First-principles data

## unmodified copper (110), ordered monolayer of the carboxylic acid C19H38O2 (R-COOH → RCOO* + ½ H2, R = octadecyl), 4.46 molecules per nm², 2 per cell
BEEF-vdW on rev-vdW-DF2 geometries results
remark: this kind of calculation missed its lab check; such changes were mostly too negative; a thicker slab binds a little more weakly
work function difference (coated minus uncoated): -0.16 eV

## unmodified aluminum (111), ordered monolayer of the phosphonic acid C7H9O3P (R-PO(OH)2 → RPO3H* + ½ H2, R = benzyl), 3.63 molecules per nm², 1 per cell
optB88-vdW on rev-vdW-DF2 geometries results
remark: this kind of calculation missed its lab check; such changes were mostly too negative; noisy by about 0.05 eV; a thicker slab binds a little more weakly
work function difference (coated minus uncoated): -1.46 eV